Calculated properties

[r²SCAN+rVV10] Rh(110) on an InS(100) substrate (remark: this method failed a lab check: work of separation): work of separation = 2.61 J m⁻²
[r²SCAN+rVV10] Fm-3m Al(110) on Fm-3m Li2S(110), fit 4 (remark: this method failed a lab check: work of separation): work of separation = 0.567 J m⁻²
[r²SCAN+rVV10] NbB₂(0001) on a SrTiO₃(100) substrate: smallest cross-interface atomic separation = 2.16 angstrom, interface dipole (ID) = 0.623 eV
[r²SCAN+rVV10 with HSE06 band edges] PtSSe/PtS₂ bilayer (remark: this method failed a lab check: barrier for holes): VBO (bottom layer relative to the top layer) = -0.800 eV
[r²SCAN+rVV10] BaAg₅(112̄1) on a SrAg₅(112̄1) substrate: work of separation = 1.92 J m⁻², smallest cross-interface atomic separation = 2.82 angstrom, contact potential difference Φ(film) − Φ(substrate) = -0.405 eV
[r²SCAN+rVV10 with HSE06 band edges] Fm-3m Pd(100) on Cmc21 K2Se3(010) (remark: this method failed a lab check: a barrier's change between two metals on one substrate): n-SBH = 0.147 eV, p-SBH = 1.34 eV
[HSE06 with r²SCAN's spin-orbit shift] Cu₂WS₄/WSe₂ bilayer: theoretical Eg(bottom layer) = 1.72 eV, theoretical Eg(top layer) = 2.48 eV
[r²SCAN+rVV10] Ag₂GeO₃(010) on a Cs₂P₃(001) substrate: work of separation = 1.03 J m⁻², smallest cross-interface atomic separation = 2.44 angstrom, interface dipole (ID) = 3.92 eV
[r²SCAN+rVV10 with HSE06 band edges] YNiSb(110)/GaP(110) junction: VBO (film relative to the substrate) = 0.822 eV, CBO (film relative to the substrate) = -0.990 eV
[r²SCAN+rVV10] Ba₃As₂O₈(011̄2) on a RbErS₂(101̄4) substrate: work of separation = 0.725 J m⁻², smallest cross-interface atomic separation = 2.26 angstrom, interface dipole (ID) = -0.928 eV
[r²SCAN+rVV10] tetragonal ZrO₂(001) on a monoclinic BiVO₄(010) substrate: work of separation = 2.09 J m⁻², smallest cross-interface atomic separation = 2.30 angstrom, interface dipole (ID) = -0.101 eV
[r²SCAN+rVV10] AlSb(110) on a CaCd₂Sb₂(101̄1) substrate: work of separation = 0.423 J m⁻², smallest cross-interface atomic separation = 2.58 angstrom, interface dipole (ID) = 0.821 eV
[r²SCAN+rVV10] MgMoO₄(110) on a GaAs(110) substrate: work of separation = 0.273 J m⁻², smallest cross-interface atomic separation = 2.14 angstrom, interface dipole (ID) = -0.238 eV
[r²SCAN+rVV10] Fm-3m Ag(111) on P63/mcm Ti5Si3(0001): work of separation = 2.44 J m⁻², smallest cross-interface atomic separation = 2.56 angstrom, contact potential difference Φ(film) − Φ(substrate) = 1.71 eV
[r²SCAN+rVV10] CuTe(001) on a CaCd₂Sb₂(0001) substrate: smallest cross-interface atomic separation = 3.04 angstrom, interface dipole (ID) = 0.285 eV
[r²SCAN+rVV10 with HSE06 band edges] PrN(100)/monoclinic BiVO₄(010) junction (remark: 4f levels left out): VBO (film relative to the substrate) = 2.94 eV, CBO (film relative to the substrate) = 0.215 eV
[r²SCAN+rVV10 with HSE06 band edges] CrBr₃(0001)/hexagonal MoTe₂(0001) junction: VBO (film relative to the substrate) = -2.23 eV, CBO (film relative to the substrate) = -0.434 eV
[r²SCAN+rVV10 with HSE06 band edges] I41/a SrMoO4(101) on P-62m SrAs(10-10): VBO (film relative to the substrate) = -4.39 eV, CBO (film relative to the substrate) = 0.224 eV
[r²SCAN+rVV10 with HSE06 band edges] MgI2 on MgAl2S4: CBO (top layer relative to the bottom layer) = 0.424 eV
[r²SCAN+rVV10] PtS₂/MoTeS bilayer: binding energy Eb = 16.2 meV/Å², interlayer spacing = 3.31 angstrom, interfacial dipole shift = -0.0420 eV
[DFT (r2SCAN)] NaPd₄Cd₈ [I4/mmm], (1 0 1) facet: surface energy σ = 0.89 J m⁻²
[r²SCAN+rVV10] MnIr(112) on a MnTiO₃(101̄4) substrate (remark: this method failed a lab check: work of separation): work of separation = 1.78 J m⁻²
[r²SCAN+rVV10] Au(111) deposited on Mo₂N(100): work of separation = 2.76 J m⁻², work of adhesion Wad (at most 2γ_metal) = 2.45 J m⁻², wetting angle = 0 deg, interfacial separation = 2.39 angstrom
[r²SCAN+rVV10] P42/mnm MgF2(100) on Cmcm La3TaO7(001): work of separation = 0.798 J m⁻², smallest cross-interface atomic separation = 2.01 angstrom, interface dipole (ID) = 2.09 eV